Calculated properties

Q: What does ωB97M-V//ωB97X-D3(BJ) give for gaseous Ge2H4 (name: digermene)?
A: The vertical ionization energy is 8.02 eV.

Task: estimate the PBEsol on r²SCAN+rVV10 geometries result for rutile TiO2 with 2 Al_Ti and 1 V_O per 16-f.u. cell (lowest-energy config. found, (110) film strained to match SnO2, s.g. P1, ideal rutile axes a ≤ b) (remark: not checked against measurements; the rutile cell can't hold a distortion that may lower it; for one orientation of the dopants).
Answer: mean Born effective charge of Al along a 3.60 e, mean Born effective charge of Al along b 3.84 e, mean Born effective charge of Al along c 3.77 e, mean Born effective charge of Ti along a 5.07 e, mean Born effective charge of Ti along b 5.07 e and mean Born effective charge of Ti along c 5.91 e

Q: What does optB88-vdW//r²SCAN+rVV10 give for the reaction Ru(C6H6)(chd) → Ru(chd)* + C6H6* (Ru(C6H6)(chd) = (benzene)(1,3-cyclohexadiene)ruthenium) on bare Ru(0001) (1.01 nm² cell) (remark: not checked against measurements)?
A: The reaction energy (from the separated reactants to the adsorbed products) is -3.47 eV.

Q: What does ωB97X-D3(BJ) give for gaseous BH2Br (name: bromoborane)?
A: The Hirshfeld charge on the B atom is 0.15 e, the Hirshfeld charge on each H atom is -0.05 e and the Hirshfeld charge on the Br atom is -0.05 e.

Q: What does r²SCAN give for an O atom (bonded to 3 In; 3.91 Å from the defect) at interstitial H (charge -1; as H on metal; nearest metals In at 1.8 Å, In at 2.2 Å, In at 2.5 Å, In at 3.0 Å and In at 3.2 Å) in amorphous In-Ga-O with In:Ga = 2:1 (remark: not checked against measurements; a learned potential made the glass; usually not the lowest form at this charge; includes a lasting rearrangement of the glass; without the cell's charged background, about 0.2 eV higher per unit of positive charge; with the core hole its sign may differ)?
A: The initial-state O 1s binding-energy shift (relative to its element's mean in the defect-free film) is 0.10 eV and the initial-state O 1s binding-energy shift (relative to the same atom without the defect) is -0.20 eV.

Q: What does ωB97M-V/C-PCM//B3LYP-D4 give for the Ga–O scission reaction between HCl and a water-solvated gallium silicate cluster (Ga(OH)2(H2O)-OSi(OH)3) (with 3 extra waters treated explicitly, 1 mol L⁻¹ preassembled etchant, metal first coordinates the incoming group) (remark: this method missed its lab check; the change with temperature is unreliable; the metal has fewer neighbors than in many solids, so may react far more easily than its film; the metal may hold too few waters; ωB97M-V's barriers on metals are below measured ones; forms with a further bridge, which can be much lower, were left out)?
A: The log10 of the Eyring rate per bond in s⁻¹ (80 °C, 1 mol/L of preassociated etchant) is 8.5.

Q: What does harmonic transition-state theory on rev-vdW-DF2 give for AlH2F* → AlHF* + H* on Al/Rh-terminated RhAl(110) (remark: this method missed its lab check on barriers)?
A: The log10 of the forward rate constant in s⁻¹ (200 °C) is 12.9, the log10 of the forward rate constant in s⁻¹ (300 °C) is 12.9, the log10 of the forward rate constant in s⁻¹ (400 °C) is 13.0 and the log10 of the reaction probability per collision from the gas (300 °C) is 0.0.

Task: estimate the PBE0-D3(BJ)//ωB97X-D3(BJ) result for gaseous As2 (name: diarsenic).
Answer: vertical ionization energy 9.64 eV and adiabatic ionization energy 9.46 eV

Q: What does transition-state theory with Eckart tunneling on PBE0-D3(BJ)//ωB97X-D3(BJ) give for HfF4 + SiH4 → Hf(SiH3)F3 + HF (silylation, gas phase) (remark: not checked against measurements)?
A: The log10 of the rate constant in cm³ molecule⁻¹ s⁻¹ (100 °C, high-pressure limit) is -38.0, the log10 of the rate constant in cm³ molecule⁻¹ s⁻¹ (200 °C, high-pressure limit) is -32.4, the log10 of the rate constant in cm³ molecule⁻¹ s⁻¹ (300 °C, high-pressure limit) is -28.8 and the log10 of the rate constant in cm³ molecule⁻¹ s⁻¹ (400 °C, high-pressure limit) is -26.2.

Task: estimate the LAK + defect scattering theory result for Mo on Si's site in NiSi (space group Pnma) (remark: not checked against measurements).
Answer: residual resistivity in the dilute limit (averaged over directions) 49.6 μΩ cm per at.%

Task: estimate the r²SCAN+rVV10//rev-vdW-DF2 result for the reaction SiCl2I* → SiClI* + Cl* on Mo/Si-terminated tetragonal MoSi2(110) (remark: the same calculation in rev-vdW-DF2 missed its lab check).
Answer: activation barrier from the adsorbed reactant 0.12 eV

Q: What does PBEsol on r²SCAN geometries give for one impact of a neutral 5 eV H atom on amorphous SiO2 with 1.4 free OH per nm² (incident along the normal, aimed at a point 0.1 Å from the highest Si atom, on a line that passes 1.28 Å from O at the top and 1.96 Å from H 0.1 Å above the top, slab at 0 K, at the moment of the greatest force on the projectile) (remark: not checked against measurements; one trajectory, not a mean; a learned potential made the glass)?
A: The potential energy (relative to the slab at rest and the projectile far away) is 4.21 eV.